Q: What does r2SCAN give for 2H-SiC (P63mc) (started as wurtzite) (remark: doubtful: it includes the strain energy of another functional's geometry)?
A: The structural energy difference relative to the R3m form is 3.92 meV atom⁻¹.